{"formula": "MoTaSe4", "sg": "P-6m2", "case": "Cl at the Se position (next to 3 Ta), 1 in every 16 substituted", "xc": "r²SCAN+D3(BJ)", "lattice parameter a [Å]": 3.365, "cell length c [Å]": 12.96, "doped-site bond distance d_avg, averaged over the 3 nearest neighbours [Å]": 2.578, "per-atom volume change ΔV/V0 [%]": -0.661}
{"formula": "B2 AuLu", "sg": "Pm-3m", "expt.": "a = 3.495 Å (CsCl type, 298 K)", "xc": "PBE", "lattice parameter a [Å]": 3.537, "calculated density [g/cm3]": 13.96, "mean nearest-neighbour (NN) spacing [Å]": 3.063, "closest atom–atom distance [Å]": 3.063}
{"formula": "Ga3InN4", "sg": "P3m1", "xc": "r²SCAN", "lattice parameter a [Å]": 3.273, "cell length c [Å]": 10.73}
{"formula": "WGeSi", "sg": "Cmcm", "case": "Sn at the Si position, 1 in every 12 substituted", "xc": "PBE", "lattice parameter a [Å]": 4.677, "lattice constant b [Å]": 8.139, "cell length c [Å]": 4.672, "doped-site bond distance d_avg, averaged over the 10 nearest neighbours [Å]": 2.778, "per-atom volume change ΔV/V0 [%]": 1.812}
{"formula": "Al2Sc3N5", "sg": "I4/mmm", "case": "Ti at the Sc position (site 2 of 2), 6.67% Ti doping", "xc": "PBEsol", "lattice parameter a [Å]": 3.062, "cell length c [Å]": 21.55, "doped-site bond distance d_avg, averaged over the 6 nearest neighbours [Å]": 2.107, "per-atom volume change ΔV/V0 [%]": -1.073}
{"formula": "yttrium dialuminide", "sg": "Fd-3m", "expt.": "a = 7.86 Å (MgCu2 type (C15))", "xc": "PBE", "lattice parameter a [Å]": 7.874}
{"formula": "LiMg2Sn", "sg": "Cm", "xc": "LDA", "lattice parameter a [Å]": 10.89, "lattice constant b [Å]": 3.334, "cell length c [Å]": 5.143, "calculated density [g/cm3]": 3.498, "mean nearest-neighbour (NN) spacing [Å]": 2.965, "β (conventional cell) [degrees]": 117.6}
{"formula": "Ga5In3Sb8", "sg": "Pm", "case": "Au at the Ga position (site 4 of 5), 1 in every 10 substituted", "xc": "PBE", "lattice parameter a [Å]": 7.818, "lattice constant b [Å]": 4.477, "cell length c [Å]": 15.02, "doped-site bond distance d_avg, averaged over the 4 nearest neighbours [Å]": 2.722, "per-atom volume change ΔV/V0 [%]": -0.150}